* gas-phase reaction PtF → Pt + F: PBE0-D3(BJ) Pt-F distance to the leaving ligand in the reactant 1.880 Å, total Wiberg-Mayer bond order to the leaving ligand 0.74, relaxed force constant of the bond that breaks 385 N/m, Bader charge on the leaving ligand in the reactant -0.57 e, electronic dissociation energy to unrelaxed fragments 340 kJ/mol